DFT results

amorphous HfO2 with 6.7 OH/nm², tris(methylcyclopentadienyl)yttrium adsorbed on a full inhibitor layer of (dimethylamino)trimethylsilane (bound by SiMe3(NMe2) + H* → SiC3H9* + C2H7N; 2.5 per nm²), supercell area 1.19 nm², p_gas = 10 Pa by transition-state theory on r2SCAN+rVV10 (remark: not checked against measurements; one patch of a glass that a learned potential made; with estimated vibrations) -> lg θeq for molecular adsorption at 250 °C, with no reactions considered -6.6
bare W(110) slab, reaction MoO2(acac)2 → MoO(acac)2* + O* (MoO2(acac)2 = bis(acetylacetonato)dioxomolybdenum) at a full inhibitor layer of acetic acid (bound by AcOH → C2H3O2* + ½ H2; 7.4 per nm²), less one molecule per cell,, supercell area 1.48 nm², p_gas = 10 Pa by transition-state theory on optB88-vdW//r2SCAN+rVV10 (remark: not checked against measurements; from a constrained structure, not a true saddle; its electronic state is in doubt; the inhibitors move aside, over an unknown barrier; with estimated vibrations) -> Arrhenius activation energy for reaction from the adsorbed state (250 °C) 1.52 eV, log10 k_fwd (k_fwd in s⁻¹, adsorbed reactant) at 250 °C -5.5, log10 of the backward rate constant (s⁻¹) at 250 °C -4.4, base-10 logarithm of the per-site forward rate in s⁻¹ at 250 °C, assuming no reverse reaction -12.0
Mo(PhEt)2-exposed amorphous Al2O3 (7.2 OH·nm⁻²) carrying O-Mo(PhEt)(PhEt·H)* from reaction with O-H*, H2 adsorbed, 2.22 nm² supercell by r2SCAN+rVV10 (remark: one patch of a glass that a learned potential made; the slab has a lower form) -> change in the cell's dipole moment on adsorption (positive if its positive end points outward) 0.00 e Å, ZPE correction to the adsorption energy 0.05 eV, molar entropy of adsorption (harmonic) at 250 °C and 1 bar -66 J/(mol K)
disordered RuO2 layer on Ru(0001), with 3.8 OH per nm² (a model of ruthenium's native oxide), reaction C4H9S* + H2 → BuSH + H* at a full inhibitor layer of butanethiol (bound by BuSH + OH* → C4H9S* + H2O; 3.8 per nm²), 1.57 nm² supercell by r2SCAN+rVV10 (remark: this method missed its lab check on layers' densities and losses; a structure isn't fully relaxed; its electronic state is in doubt; one patch of a glass that a learned potential made) -> transition-state energy relative to the adsorbed state 1.27 eV, ETS relative to the separated reactants 0.85 eV
amorphous MoO3 with an OH density of 4.1 nm⁻², as a model of native Mo oxide, reaction [C4H10O3P]* + Ru(tmm)(CO)3 → [C4H10O3P]Ru(tmm)(CO)2* + CO (Ru(tmm)(CO)3 = tricarbonyl(trimethylenemethane)ruthenium) at a full inhibitor layer of butylphosphonic acid (bound by BuPO3H2 + OH* → PC4H10O3* + H2O; 3.4 per nm²), less one molecule per cell,, supercell area 1.46 nm², p_gas = 10 Pa by transition-state theory on r2SCAN+rVV10 (remark: not checked against measurements; its electronic state is in doubt; may be too low, as electrons probably enter the slab's coarsely sampled conduction band; one patch of a glass that a learned potential made; the reference layer relaxed to a lower form; with estimated vibrations) -> −kB d ln k_des/d(1/T) of the gaseous product at 250 °C 0.13 eV, log10 A (s⁻¹) for desorption of the gaseous product at 250 °C 14.2, log10 of the desorption rate constant of the gaseous product in s⁻¹ at 250 °C 12.9
θ-phase TaN(0001) capped by one monolayer of NH in the next N positions, tetrakis(dimethylamido)hafnium adsorbed, 0.89 nm² supercell by optB88-vdW//r2SCAN+rVV10 (remark: not checked against measurements; a structure isn't fully relaxed; its electronic state is in doubt) -> adsorption energy for molecular (undissociated) adsorption, negative if favorable -1.12 eV
amorphous SiO2 with 4.1 OH/nm², reaction O-H* + MoO2Cl2 → O-MoO2Cl* + HCl at a full inhibitor layer of phenylphosphonic acid (bound by PhPO3H2 + OH* → PC6H6O3* + H2O; 3.4 per nm²), less one molecule per cell,, supercell area 1.45 nm², p_gas = 10 Pa by transition-state theory on HSE06-D3(BJ)//r2SCAN+rVV10 (remark: not checked against measurements; one patch of a glass that a learned potential made; the slab has a lower form; with estimated vibrations) -> log10 k_fwd (k_fwd in s⁻¹, adsorbed reactant) at 400 °C 1.5
TiN(100) (clean surface), RuO4 adsorbed on a full inhibitor layer of 1-hexyne (bound by BuCCH → C6H9* + ½ H2; 5.6 per nm²), 1.78 nm² supercell by transition-state theory on optB88-vdW//r2SCAN+rVV10 (remark: not checked against measurements; it binds more strongly between the inhibitors; its electronic state is in doubt; the adsorbed precursor is ionized, so this holds only at about one per cell; with estimated vibrations) -> Arrhenius parameter Ea of molecular desorption at 250 °C 0.73 eV, base-10 logarithm of the rate constant for desorption of the intact molecule in s⁻¹ at 150 °C 6.7, base-10 logarithm of the rate constant for desorption of the intact molecule in s⁻¹ at 250 °C 8.3, base-10 logarithm of the rate constant for desorption of the intact molecule in s⁻¹ at 350 °C 9.5
H-terminated 4H-SiC(0001) (one H per surface Si atom), tetrakis(ethylmethylamido)hafnium adsorbed, 1.56 nm² supercell by r2SCAN+rVV10 (remark: not checked against measurements; on the hexagonally stacked one of this polytype's two terraces) -> adsorption energy for molecular (undissociated) adsorption, negative if favorable -0.65 eV
bare Ru(0001) slab, triisobutylaluminium adsorbed on a full inhibitor layer of butanethiol (bound by BuSH → C4H9S* + ½ H2; 5.7 per nm²), less one molecule per cell,, 1.57 nm² supercell by transition-state theory on rev-vdW-DF2//r2SCAN+rVV10 (remark: not checked against measurements; with estimated vibrations) -> base-10 logarithm of the rate constant for desorption of the intact molecule in s⁻¹ at 150 °C 12.5
bare Cu(111) slab, reaction Si2Cl6 → Si(SiCl3)Cl2* + Cl* at a full inhibitor layer of aniline (bound by aniline → C6H6N* + ½ H2; 5.4 per nm²), supercell area 1.48 nm², p_gas = 10 Pa by transition-state theory on rev-vdW-DF2//r2SCAN+rVV10 (remark: not checked against measurements; a surface atom is drawn up, over an unknown barrier; from a constrained structure, not a true saddle; its electronic state is in doubt; the final products' energy is unknown; with estimated vibrations) -> log10 of the net turnover frequency in s⁻¹ at 250 °C, neglecting competing reactions -26.0, log10 of the net turnover frequency in s⁻¹ at 400 °C, neglecting competing reactions -20.2, log10 of the net turnover frequency in s⁻¹ at 550 °C, neglecting competing reactions -16.5
bare Mo(110) slab, reaction C8H17S* → C8H17* + S* at a full inhibitor layer of 1-octanethiol (bound by OctSH → C8H17S* + ½ H2; 5.9 per nm²), 1.54 nm² supercell by rev-vdW-DF2//r2SCAN+rVV10 (remark: r2SCAN+rVV10 missed its lab check on layers' densities and losses; the products may lie far above their lowest places) -> E_rxn, adsorbed final state 0.18 eV
clean (001) surface of C54-type TiSi2, reaction [C4H9S]* + Hf(NMe2)4 → NMe2* + [C4H9S]Hf(NMe2)3 (Hf(NMe2)4 = tetrakis(dimethylamido)hafnium) at a full inhibitor layer of butanethiol (bound by BuSH → C4H9S* + H*; 5.1 per nm²), less one molecule per cell,, supercell area 1.57 nm², p_gas = 10 Pa by transition-state theory on optB88-vdW//r2SCAN+rVV10 (remark: not checked against measurements; from a constrained structure, not a true saddle; the slab has a lower form; the true top may be higher; with estimated vibrations) -> log10 k_fwd (k_fwd in s⁻¹, adsorbed reactant) at 250 °C -15.0, log10 of the reaction probability at 250 °C -25.4
wz-CoO(0001) with 5.7 bridging OH nm⁻², as a model of the native oxide on cobalt, reaction Ru(tmm)(CO)3 → C7H5O3Ru* + H* (by C-H scission; Ru(tmm)(CO)3 = tricarbonyl(trimethylenemethane)ruthenium) at a full inhibitor layer of butanethiol (bound by BuSH + OH* → C4H9S* + H2O; 5.7 per nm²), supercell area 1.40 nm², p_gas = 10 Pa by transition-state theory on rev-vdW-DF2//r2SCAN+rVV10 (remark: not checked against measurements; a structure isn't fully relaxed; from a constrained structure, not a true saddle; this method nearly closes the oxide's gap; with estimated vibrations) -> log10 k_fwd (k_fwd in s⁻¹, adsorbed reactant) at 250 °C -49.4
Si(100)-(2×1), with one NH2 and one H on each dimer, and every NH2 on the same side of the row, reaction Si-H* + Ru(tmm)(CO)3 → Si-Ru(CO)3(tmm·H)* (Ru(tmm)(CO)3 = tricarbonyl(trimethylenemethane)ruthenium) at a full inhibitor layer of butanethiol (bound by BuSH + NH2* → C4H9S* + NH3; 3.4 per nm²), 1.18 nm² cell by r2SCAN+rVV10 (remark: not checked against measurements; an unconfirmed saddle) -> ETS relative to the separated reactants 1.40 eV, transition-state energy relative to the adsorbed state 1.88 eV, ΔETS = ETS(with inhibitor) − ETS(without inhibitor), best site on each surface 0.14 eV
β-Si3N4(0001) terminated with 6.0 Cl/nm² and 6.0 NH/nm², reaction MoF6 → MoF5(Cl)* + F* (in which the surface's Si-Cl bond parts, with what it took from the surface in brackets), supercell area 1.50 nm², p_gas = 10 Pa by transition-state theory on r2SCAN+rVV10 (remark: this method missed its lab check on sticking probabilities; a product has no bond to the surface, and might desorb) -> log10 of the backward rate constant (s⁻¹) at 250 °C -9.6
Si0.5Ge0.5(100), with OH on each dimer's Si and H on its Ge, on alternate sides of the row, Mo(CO)6 adsorbed, 1.22 nm² cell by HSE06-D3(BJ)//r2SCAN+rVV10 (remark: not checked against measurements; one random arrangement of the alloy) -> adsorption energy for molecular (undissociated) adsorption, negative if favorable -0.69 eV
bare Co(0001) slab, trichloro(cyclopentadienyl)hafnium adsorbed, 0.84 nm² supercell by RPBE//r2SCAN+rVV10 (remark: not checked against measurements) -> adsorption energy for molecular (undissociated) adsorption, negative if favorable 0.43 eV
bare W-terminated (0001) surface of WC, reaction [C6H6N]* + Ru(tmm)(CO)3 → [C6H6N]Ru(tmm)(CO)2* + CO (Ru(tmm)(CO)3 = tricarbonyl(trimethylenemethane)ruthenium) at a full inhibitor layer of aniline (bound by aniline → C6H6N* + ½ H2; 3.4 per nm²), less one molecule per cell,, supercell area 0.88 nm², p_gas = 10 Pa by transition-state theory on rev-vdW-DF2//r2SCAN+rVV10 (remark: not checked against measurements; from a constrained structure, not a true saddle; the layer has a lower form; with estimated vibrations) -> log10 of the net turnover frequency in s⁻¹ at 150 °C, neglecting competing reactions -16.3, log10 of the net turnover frequency in s⁻¹ at 250 °C, neglecting competing reactions -10.7, log10 of the net turnover frequency in s⁻¹ at 350 °C, neglecting competing reactions -8.6
bare Pt(111) slab, MoO2Cl2 adsorbed on a full inhibitor layer of butylphosphonic acid (bound by BuPO3H2 → PC4H10O3* + ½ H2; 4.8 per nm²), 1.67 nm² supercell by transition-state theory on r2SCAN+rVV10 (remark: not checked against measurements; with estimated vibrations) -> Arrhenius parameter Ea of molecular desorption at 400 °C 0.71 eV, log10 of the attempt frequency for molecular desorption in s⁻¹ at 400 °C 17.4, base-10 logarithm of the rate constant for desorption of the intact molecule in s⁻¹ at 250 °C 10.5, base-10 logarithm of the rate constant for desorption of the intact molecule in s⁻¹ at 400 °C 12.1, base-10 logarithm of the rate constant for desorption of the intact molecule in s⁻¹ at 550 °C 13.0
amorphous Ta2O5 with 4.7 OH per nm², tricarbonyl(trimethylenemethane)ruthenium adsorbed on a full inhibitor layer of butylphosphonic acid (bound by BuPO3H2 + OH* → PC4H10O3* + H2O; 4.7 per nm²), 1.27 nm² cell by r2SCAN+rVV10 (remark: not checked against measurements; one patch of a glass that a learned potential made; the slab has a lower form) -> adsorption energy for molecular (undissociated) adsorption, negative if favorable -0.55 eV
bare Ir(111) slab, tricarbonyl(trimethylenemethane)ruthenium adsorbed on a full inhibitor layer of aniline (bound by aniline → aniline*; 1.3 per nm²), 1.59 nm² supercell by transition-state theory on rev-vdW-DF2//r2SCAN+rVV10 (remark: not checked against measurements; with estimated vibrations) -> Arrhenius parameter Ea of molecular desorption at 250 °C 0.71 eV, base-10 logarithm of the rate constant for desorption of the intact molecule in s⁻¹ at 150 °C 10.3, base-10 logarithm of the rate constant for desorption of the intact molecule in s⁻¹ at 250 °C 12.0, base-10 logarithm of the rate constant for desorption of the intact molecule in s⁻¹ at 350 °C 13.1